DFT results

Within HSE, Cl on C's site next to Mg on Si's site in 4H-SiC in P63mc (4H polytype, charge 0, spin 1/2, on the hexagonal site of C and the quasi-cubic site of Si, about C1 symmetry, nucleus: C with 4 Si at 1.88 to 1.90 Å, 4.39 Å from the atom with the most spin) is found to have a principal ¹³C hyperfine coupling constant of smallest magnitude of 22.5 MHz, a middle principal component of the carbon-13 HFC tensor (ordered by magnitude) of 22.6 MHz, a ¹³C hyperfine tensor eigenvalue with the largest absolute value of 27.1 MHz and a part of the ¹³C hyperfine constant a_iso due to core-electron spin polarization of -1.04 MHz.